Simulation summary

Q: What does r²SCAN+rVV10 give for the reaction O-H* + SiCl4 → O-SiCl3* + HCl (first ligand exchange) on Ge(100)-(2×1):OH,H with one OH and one H per dimer and the OH groups aligned along one side of the row (lateral cell area of 1.28 nm²)?
A: The length of the new Si-O bond in the product is 1.59 Å.

Q: What does r2SCAN give for He migration by the interstitial mechanism in Pt in Fm-3m (remark: not checked against measurements; run without spin, though r2SCAN would give the crystal moments; in at least one functional the barrier is too small to resolve)?
A: The migration barrier for diffusion in three dimensions (without zero-point energy) is 0.02 eV and the migration barrier for diffusion in three dimensions (with zero-point energy) is -0.01 eV.

Q: What does PBEsol on r²SCAN geometries give for vacancy-mediated migration of iron in cubic HfC in Fm-3m (Hf-substitutional, in a pair with V_Hf, rich limits at Δμi = 0 or zero vacancy formation energy, whichever is reached first, without other compounds) (remark: the same calculation in r2SCAN missed its lab check; a lower path may be missing; diffusion in real samples may be far faster)?
A: The activation energy of diffusion with equilibrium vacancies (Hf-rich) is 11.28 eV and the activation energy of diffusion with equilibrium vacancies (C-rich) is 10.06 eV.

Task: estimate the RPBE//rev-vdW-DF2 result for the reaction Al(CH3)3* → Al(CH3)2* + CH3* on Al-terminated Al3Ti(110) precovered with 3.6 CH3CH(CH3)O per nm² (lateral cell area: 1.4 nm²) (remark: an adsorbed state may be short-lived; the saddle has no imaginary mode on a rigid slab; the layer rearranges into a higher form than its reference, and a lower one may exist; the reactant is unbound in this method, so this means little).
Answer: activation barrier from the adsorbed reactant 1.83 eV

Q: What does r²SCAN on r²SCAN+rVV10 geometries give for a C atom (in C11H10Co2O5; bonded to H, C and 2 Co) of the adsorbed product of the step CCTBA → CO* + C11H10Co2O5* (CCTBA dissociates at its Co-C bond) on bare Al(111) (coverage 0.91 per nm²) (remark: the product may have lower forms)?
A: The Bader charge of C (ground state) is -0.31 e.

Q: What does HISS give for interstitial silicon near the interface of SiO2 on Si3N4 (1.8 Å into the amorphous SiO2 from interface 1, bonded to 1 N + 2 O + 1 Si at charge +2, bonded to 2 O + 2 Si at charge 0) (remark: one site in one model; shallow levels aren't counted; includes a wider rearrangement of the stack; the defect moves or rebonds away from this site)?
A: The stable charge with the Fermi level at the VBM of amorphous Si3N4 is 2 e and the stable charge with the Fermi level at the CBM of amorphous Si3N4 is 0.00 e.

Task: estimate the r2SCAN result for an O atom (bonded to 3 Ga; 1.79 Å from the defect) at an O vacancy (charge 0; the missing O was bonded to 3 Ga; nearest metals Ga at 1.4 Å, Ga at 1.7 Å, Ga at 2.0 Å, Ga at 3.3 Å and Ga at 3.7 Å) in amorphous 1:4:1 indium-gallium-zinc oxide (remark: such values missed their lab check; a learned potential made the glass; includes a lasting rearrangement of the glass).
Answer: quadrupole coupling C_Q of ¹⁷O 6.09 MHz and field-gradient asymmetry η 0.71

Task: estimate the harmonic transition-state theory on RPBE//rev-vdW-DF2 result for the reaction SiH2Cl2* → SiHCl2* + H* on Si-terminated C54-TiSi2(111) precovered with 3.9 (Cp) per nm² (lateral cell area: 1.82 nm²) (remark: the layer has a lower arrangement that the search missed; the barrier may be too high, as the path starts above the reactants' lowest state; the surface itself rearranges; the layer rearranges into a higher form than its reference, and a lower one may exist; the saddle is mainly another motion than the bond's breaking; the reactant is unbound in this method, so this means little).
Answer: log10 of the forward rate constant in s⁻¹ (200 °C) -8.1, log10 of the forward rate constant in s⁻¹ (300 °C) -4.8 and log10 of the forward rate constant in s⁻¹ (400 °C) -2.4

Task: estimate the ωB97M-V/SMD//B3LYP-D4 with 12 explicit outer waters result for the [Zr(HPO4)(OH)(H2O)4]⁺ cation in water (pentagonal bipyramidal, singlet, ligand bound by 2 phosphoryl O, protonated at phosphoryl O; ligand, in any protonation state: phosphate).
Answer: total intrinsic atomic orbital charge on the outer waters 0.42 e

Q: What does ωB97M-V//ωB97X-D3(BJ) give for the bimolecular oxidative-addition reaction between IrCl(CO)2(g) and CH3OH(g) producing IrH(CH3O)Cl(CO)2(g)?
A: The Eckart tunneling factor at the highest transition state (100 °C) is 2.6, the Eckart tunneling factor at the highest transition state (200 °C) is 1.8, the Eckart tunneling factor at the highest transition state (300 °C) is 1.5 and the Eckart tunneling factor at the highest transition state (400 °C) is 1.3.

Task: estimate the DD-r²SCAN result for Sc on Ga's site next to interstitial N in wurtzite GaN in P63mc (net spin 1 μB at charge 0 and 0 μB at charge -1) (remark: such values missed their lab check).
Answer: emission width at 0 K (hole capture at charge -1) 0.42 eV

Q: What does LAK + Landauer transport give for Mg substituting for Al at the Σ5 (310)[001] symmetric tilt grain boundary in L12 Al3Sc (0.95 solute atoms per nm²) (remark: the same calculation in r2SCAN missed its lab check on pure metals' clean boundaries; may not be converged)?
A: The specific resistance added to the clean boundary's is 0 fΩ m², the specific resistance is 1.81 fΩ m², the mean electron reflection probability is 51.1 % and the Landauer conductance per area is 0.2824 ×10¹⁵ S/m².

Q: What does RPBE//rev-vdW-DF2 give for the reaction Ir(CH2CHCH2)3* → Ir(CH2CHCH2)2* + CH2CHCH2* on Ir(111) precovered with 5.6 CO per nm² (1.61 nm² cell) (remark: the barrier may be too high, as the path starts above the reactants' lowest state; no saddle was found on the path; it binds differently on the clean surface; the clean surface's value is doubtful)?
A: The energy of the proposed path's top less that on the clean surface, both relative to the gas is 0.38 eV.

Task: estimate the LAK on r²SCAN geometries result for an O atom (bonded to 2 In and 1 Ga; 3.85 Å from the defect) at an O vacancy holding two H (charge 0; as two H on metals; the missing O was bonded to 1 In and 2 Ga; nearest metals Ga at 2.0 Å, Ga at 2.2 Å, In at 2.3 Å, Ga at 2.8 Å and Ga at 3.5 Å) in amorphous indium gallium oxide with an atomic In:Ga ratio of 1:2 (remark: such values missed their lab check; a learned potential made the glass).
Answer: quadrupole coupling C_Q of ¹⁷O 5.34 MHz

Q: What does r2SCAN give for Ca-doped GaAs (F-43m, 6.25% of Ga sites substituted, 1.4×10²¹ cm⁻³) (neutral dopants on a regular lattice, r2SCAN cell of the dopant-free crystal, SOC off) (remark: not checked against measurements)?
A: The Fermi level below the valence band edge (undoped host with as many holes in jellium) is 0.346 eV.

Q: What does r²SCAN+rVV10 give for the band of the symmetric Si-Cl stretch of Cl bonded to Si (mixed with the motion of the slab's own bonds; skeletal bend at Al bonded to six O; one mode per cell) at the reacting site after the step O-H* + Si(nPr)Cl3 → O-Si(nPr)Cl2* + HCl on hydroxylated α-Al2O3(0001) with a bridging OH density of 15.3 nm⁻² (A_cell = 1.4 nm²) (remark: not checked against measurements; the product may have lower forms; less sure, as it couples to atoms that were held)?
A: The infrared intensity (per cell, field normal to the surface) is 1.6 km/mol.

Q: What does harmonic transition-state theory on optB88-vdW//rev-vdW-DF2 give for the reaction acac* → CH3C(CH)O* + CH3CO* on Al/Ru-terminated RuAl(110) (acac: acetylacetonate) (remark: the same calculation in rev-vdW-DF2 missed its lab check on barriers)?
A: The log10 of the forward rate constant in s⁻¹ (200 °C) is 5.8, the log10 of the forward rate constant in s⁻¹ (300 °C) is 7.1, the log10 of the forward rate constant in s⁻¹ (400 °C) is 8.1 and the log10 of the backward rate constant in s⁻¹ (300 °C, per site at unit coverages) is 3.1.

Task: estimate the PBEsol result for antimony hopping between interstitial positions in bixbyite Y2O3 (path: the lowest for long-range travel, charge -1) (remark: not checked against measurements).
Answer: migration barrier 1.57 eV

Q: What does r2SCAN give for F at the coincidence interface of Cu(111) with cubic (3C) SiC(111) terminated by Si (1 solute per 0.72 nm², 13:9 surface unit cell match, twist angle 13.9°, SiC strain -1.4% and -1.4%) (remark: not checked against measurements; an idealized interface, with no sites tried inside the SiC)?
A: The segregation energy from a substitutional site in bulk Cu (negative if bound) (most stable site) is -2.40 eV.

Q: What does HSE06 ΔSCF on r²SCAN geometries give for the La(Hf)-Mg(Hf) complex in ordered Hf0.5Zr0.5O2 in Pc (polar orthorhombic phase, Hf and Zr in alternate (001) planes, charge -1, atom: O with 1 O at 1.51 Å, 1 Hf at 2.18 Å, 1 Mg at 2.23 Å and 1 Zr at 2.38 Å, 2.2 Å from the defect) (remark: such values missed their lab check)?
A: The core-level O 1s binding-energy shift (relative to the same site in the perfect crystal) is 2.63 eV and the core-level O 1s binding-energy shift (relative to the mean over O's sites in the perfect crystal) is 2.39 eV.

Task: estimate the harmonic transition-state theory on optB88-vdW//rev-vdW-DF2 result for Cl loss from adsorbed SiCl4 to give SiCl3* and Cl* on the Co/Si termination of CoSi(100) after preadsorption of 3.4 CH2CHCH2/nm² (lateral cell area: 1.17 nm²) (remark: the same calculation in rev-vdW-DF2 missed its lab check on clean surfaces' barriers; the layer rearranges into a higher form than its reference, and a lower one may exist; may be too fast, as any rise to the separated fragments isn't counted).
Answer: log10 of the forward rate constant in s⁻¹ (200 °C) 2.7, log10 of the forward rate constant in s⁻¹ (300 °C) 4.4, log10 of the forward rate constant in s⁻¹ (400 °C) 5.7 and log10 of the reaction probability per collision from the gas (300 °C, if the layer doesn't block it) -6.9

Task: estimate the PBEsol ΔSCF on r²SCAN+rVV10 geometries result for a C atom (in CH3Cl2Si; bonded to 3 H and Si) of reacted SiMeCl3 (split into CH3Cl2Si (on O) and Cl (on Hf)) on amorphous HfO2 with 6.7 OH per nm² (coverage 0.84 per nm²) (remark: its lab check passed, but had no case like this; one small patch, and a learned potential made the glass; other products may be lower).
Answer: core-level C 1s binding energy (from the vacuum level of the adsorbate-free surface, calibrated to one measured line) 289.01 eV

Task: estimate the r²SCAN+rVV10 result for a Ta(i) center in cubic ordered Mg0.75Cd0.25Te in P-43m (ordered phase of the alloy) (remark: this charge state isn't settled).
Answer: Bader charge of the Ta atom (defect charge 0) 0.47 e and Bader charge of the Ta atom (defect charge -1) 0.13 e

Q: What does r2SCAN give for a Fe(Si) center in 4H-SiC (hexagonal Si site, spin moment 4 μB in charge state 0 and 5 μB in charge state -1) (remark: from an extrapolated curve; such barriers missed their lab check, and real ones can be far lower)?
A: The classical capture barrier from the configuration-coordinate curves (hole capture at charge -1) is 0.48 eV.

Task: estimate the HSE06 on r²SCAN geometries result for a Zn atom (bonded to 4 O; 3.04 Å from the defect) at interstitial H (charge -1; as H on metal; nearest metals Zn at 1.7 Å, Zn at 2.0 Å, Zn at 2.4 Å, Zn at 2.5 Å and Zn at 2.9 Å) in amorphous Ga-Zn oxide (Ga:Zn = 1:5) (remark: such values missed their lab check; a learned potential made the glass; usually not the lowest form at this charge; the sign means little, as η is near 1).
Answer: quadrupole coupling C_Q of ⁶⁷Zn -22.2 MHz

Q: What does r²SCAN+rVV10 give for the reaction Si-C + CH3OH → Si-OCH3 + H-C of one molecule with one Si-C bond in SiBCN (amorphous, 8 at% H, model formula Si28B24N54C8H10) (at a typical Si–C linkage of 1.9 Å, target Si bonded to 2 N and 2 C, leaving C to 2 B and 2 Si, with Si–C–X angles of 95°, 115° and 130°) (remark: barely checked against measurements; the glass is a bond-switching model; other bonds change too; this glass's gap and easiest reactions may be those of defects; probably about 0.2 eV too low, to judge by coupled cluster on molecules; the attacked bond doesn't fully break)?
A: The transition-state energy (relative to the free gas and the empty glass) is 3.22 eV.

Task: estimate the LAK ΔSCF on r²SCAN geometries result for the nearest metal to an H on metal at an O vacancy holding one H (charge -1; with two electrons trapped on metals) in amorphous 2:1:2 indium-gallium-zinc oxide (remark: not checked against measurements; a learned potential made the glass; most sites may ionize in a larger cell; some sites aren't minima in HSE06; some sites include a lasting rearrangement of the glass; most sites are probably less stable than at charge +1).
Answer: scatter (1σ) of the core-level In 3d binding-energy shift (over 10 sites where that is In) 0.19 eV

Q: What does HSE06 give for Bi on In's site in zinc-blende InSb in F-43m (with the pure elements as reservoirs) (remark: an unsure finite-size correction; a lower state may be missing; not checked against measurements)?
A: The formation energy with Fermi level in mid gap is 1.37 eV, the most stable charge with Fermi level in mid gap is 1 e and the formation energy with Fermi level at valence band top (charge +1) is 1.19 eV.

Task: estimate the r²SCAN with HSE06 band edges result for an Ir(Al) center in cubic ordered In0.25Al0.75P in P-43m (ordered alloy, under the most favorable growth conditions for the defect, Δμ_Ir = -1.21 eV and Δμ_Al = -0.86 eV relative to the elemental phases) (remark: not checked against measurements).
Answer: formation energy with Fermi level in mid gap 2.93 eV

Task: estimate the HSE06 on r²SCAN geometries result for cubic SrTiO3 (Pm-3m) with Sb on 12.5% of the Ti sites (2.1×10²¹ cm⁻³) (periodic array of neutral dopants, at the undoped r2SCAN lattice, no spin-orbit coupling) (remark: this method missed its lab check; forms that distort the whole host were lower).
Answer: theoretical change in the band gap on doping (between the host-like band edges) 0.319 eV

Q: What does ωB97M-V/SMD//B3LYP-D4 give for the aqueous cleavage of the Si-O bond of Si(OH)2-O in the ring Si(OH)2O(SiH2O) (a cluster model of strained SiO2) by OH⁻ with N(CH3)4⁺ (3 further explicit waters, etchant at 1 mol/L, its parts already together, associative path) (remark: this method missed its lab check)?
A: The gas-phase electronic part of the Gibbs energy barrier at 25 °C is 70.9 kJ/mol, the continuum solvation part of the Gibbs energy barrier at 25 °C is -24.7 kJ/mol, the zero-point part of the Gibbs energy barrier at 25 °C is -11.7 kJ/mol, the thermal enthalpy part of the Gibbs energy barrier at 25 °C is -2.8 kJ/mol and the entropic (-TΔS) part of the Gibbs energy barrier at 25 °C is 5.6 kJ/mol.

Q: What does PBEsol give for the band of the symmetric Hf-O stretch of OH bonded to Hf (mixed with the motion of the slab's own bonds; one mode per cell) at the reacting site before the step O-H* + O-Hf(OH)3* → (O)2Hf(OH)2* + H2O (earlier: HfCl4 binds at O-H and loses Cl as HCl, then H2O replaces the grafted group's Cl with OH, releasing HCl (three times)) on SiO2 (amorphous, surface OH: 4.1 nm⁻²) (A_cell = 1.5 nm²) (remark: not checked against measurements; one small patch, and a learned potential made the glass; less sure, as it couples to atoms that were held)?
A: The infrared intensity (per cell, field normal to the surface) is 11 km/mol.